Computed values

compound & space group & system & measured & method & remark & result \\
\hline
intermetallic SrAuBi & P6$_{3}$/mmc & - & - & HSE & - & calculated band gap 0.00 eV \\
h-boron nitride & - & pressure: 2 GPa & BN (hexagonal, P63/mmc) at ambient pressure: band gap = 6.4 eV (approximate) & GW (G₀W₀@PBE) & - & calculated band gap 4.78 eV \\
B1 silver chloride & - & - & band gap = 3.2 eV (rock-salt, 300 K, indirect) & GW (G₀W₀@PBE) & - & calculated band gap 2.14 eV \\
Al$_{4}$N$_{3}$As & P3m1 & - & - & r2SCAN+D3(BJ) & doubtful: the cell may not be fully relaxed & formation energy -0.78 eV/atom \\
In2CO & R-3m & - & - & SevenNet-l3i5 (machine-learned potential) & - & volume 14.0 Å³/atom \\
Ga6Te2Se3S & Cm & - & - & PBE+D3 & - & mean electron effective mass 0.16 m_e \\
GaInAsSb & R3m & biaxial ε$_{∥}$ = +2.4%, (0001) plane & - & MACE-MPA-0 (machine-learned potential) & without LO-TO splitting & highest zone-center phonon frequency 199 cm-1 \\
pyrochlore lanthanum dititanate & - & biaxial ε$_{∥}$ = +2%, (001) plane & - & GGA-PBEsol & - & energy relative to the unstrained cell 9.614 meV/atom; mean in-plane stress, positive in tension 5.958 GPa \\
PtAuNi$_{2}$Si$_{4}$ (platinum gold nickel silicide) & Pm & - & - & r²SCAN & doubtful: it includes the strain energy of another functional's geometry & formation energy -0.30 eV/atom \\
TiV$_{2}$NbO$_{8}$ (titanium vanadium niobium oxide) & Cmmm & biaxial ε$_{∥}$ = -1.2%, (100) plane & - & r²SCAN & - & volume 10.3 Å³/atom \\
D022 titanium trialuminide & I4/mmm & - & density = 3.4 g/cm³, a = 3.846, c = 8.594 Å (D0_22) & GGA-PBEsol & - & density 3.433 g/cm³; mean distance to the nearest neighbour 2.699 Å; lattice constant a 3.816 Å; lattice constant c 8.558 Å; mean distance from the Ti site to its 12 nearest neighbours 2.811 Å \\
intermetallic IrCo$_{2}$ & P$\bar{3}$m1 & - & - & DFT-LDA & doubtful: it includes the strain energy of another functional's geometry & formation energy 0.11 eV/atom \\
BaZnOS (barium zinc oxysulfide) & Cmcm & ε_[100] = -1%, uniaxial & - & GGA-PBEsol & - & energy relative to the unstrained cell 0.727 meV/atom; uniaxial stress, positive in tension -1.097 GPa \\
SrAl2HfO6 & R32 & - & - & GGA-PBEsol & - & mean electron effective mass 0.64 m_e \\
MgHg$_{4}$SeTe$_{4}$ & I$\bar{4}$ & - & - & r²SCAN & - & formation energy -0.36 eV/atom \\
SnAsF & F$\bar{4}$3m & pressure: 3 GPa & - & r2SCANh & doubtful: the run may have ended in a false, metastable or unconverged electronic or spin state & calculated band gap 0.25 eV \\